First-principles data

According to r2SCAN, Mg4Pd2Ag3 (P-3m1) has a colour CIELAB (L*) of 91, a colour CIELAB (a*) of 2, a colour CIELAB (b*) of 30 and a colour CIELAB (C*) of 30.
According to r2SCAN, Sc2TaN3 (Pnma, #62) has a colour CIELAB (L*) of 89, a colour CIELAB (a*) of -9, a colour CIELAB (b*) of 59 and a colour CIELAB (C*) of 60.